Computed values

Task: estimate the HSE06 result for Sn2CaS3 (P-3m1, no. 164).
Answer: theoretical band gap 0.90 eV

Q: What does TPSSh give for Ag2CdGeTe3S (P1) (P1 order with 67% unlike pairs)?
A: The theoretical band gap is 0.94 eV.

Q: What does r2SCAN give for rhombohedral NbKO3?
A: The theoretical band gap is 2.74 eV.

Q: What does HSE06 give for HfSrO3 (Cmcm, no. 63) (uniaxial strain ∥ [100]: +1%)?
A: The theoretical band gap is 4.95 eV.
In experiments on unstrained HfSrO3 (cubic perovskite, Pm-3m), the band gap is 6.1 eV.

Q: What does HISS+SOC give for Al8Ti (I4/mmm, no. 139)?
A: The theoretical band gap is 0.00 eV.

Task: estimate the BLYP result for Au4NbMg3 (P4/mmm, no. 123).
Answer: theoretical band gap 0.00 eV

Task: estimate the HSE06 result for PdGe2 (Cmce, no. 64) (uniaxial strain ∥ [001]: +4.5%).
Answer: theoretical band gap 0.00 eV

Task: estimate the r2SCAN result for In5AsSb4 (R-3m, no. 166) (P = 4 GPa).
Answer: theoretical band gap 0.00 eV

Q: What does HSE06 give for MoCdN2 (P63mc, no. 186) (uniaxially strained by -1.5% along [0001], zero transverse strain)?
A: The theoretical band gap is 0.00 eV.

Q: What does r2SCAN give for Zr3W2N5 (P-6m2, no. 187)?
A: The theoretical band gap is 0.00 eV.

Q: What does HSE06 give for La5P4Sb (R-3m, no. 166)?
A: The theoretical band gap is 0.00 eV.

Q: What does HSE06 give for ZnCd5S2Te4 (P3m1, no. 156)?
A: The theoretical band gap is 1.04 eV.